Calculated properties

HSE06 run on cubic Bi3Mg4 in No. 220, neutral Mg(Bi) defect, 28-atom supercell finished: average DOS within approximately ±0.4 eV of the Fermi level = 0.282 states/eV per atom
SevenNet-l3i5 (machine-learned potential) run on monoclinic ZnMgGeSi2O8 in No. 8 finished: transverse acoustic velocity v_T in polycrystalline form = 3.776 km s⁻¹, elastic Debye temperature θ_D = 559.7 K
r2SCAN run on monoclinic lithium monophosphide(010) in No. 14, 4.9 Å thick film finished: IP = 4.30 eV
r2SCAN run on tetragonal Zn3La2Ca in No. 123, Li(Zn) defect (next to 4 Ca and 4 La), 1 in every 12 substituted finished: average DOS within approximately ±0.4 eV of the Fermi level = 0.776 states/eV per atom
r²SCAN+rVV10 run on chalcopyrite zinc germanium arsenide, Ni(Ge) defect, 1 in every 8 substituted (remark: doubtful) finished: substitution energy = 1.24 eV
r²SCAN+rVV10 run on 2H-WTe2 in P63/mmc, Bi substituting for Te, 1 in 16 finished: substitution energy = 1.67 eV
r2SCAN run on orthorhombic NiCuMg2Ge2 in No. 72 finished: ΔH_f = -0.26 eV atom⁻¹
r2SCAN run on Hf3AlN in Cmcm, F substituting for N, 1 in 6 finished: unit-cell edge length a = 3.326 Å, cell length b = 11.33 Å, lattice constant c = 8.869 Å, doped-site bond distance d_avg, averaged over the 6 nearest neighbours = 2.375 Å, lattice volume change on a per-atom basis = 0.586 %
vdW-DF3-opt2 run on monoclinic CuRbTe3(001) in No. 15, 7.7 Å thick film (remark: doubtful: it includes the strain energy of another functional's geometry) finished: specific surface energy = 0.30 J m⁻²
r2SCAN run on Ga9NAs8 in P31m, neutral H interstitial, 36-atom cell (remark: doubtful: the moment doesn't fit the electron count, so bands are partly filled on this k-mesh) finished: net spin magnetic moment per cell = 0.875 μ_B, largest local spin magnetic moment μ_spin = 0.118 μ_B
HSE06 run on hexagonal Zn3Ni2PtZr3 in No. 189 finished: calculated band gap = 0.00 eV
r2SCAN run on tetragonal PdRhCa2N in No. 123, O(N) defect, 1 in every 6 substituted finished: substitution energy = -2.44 eV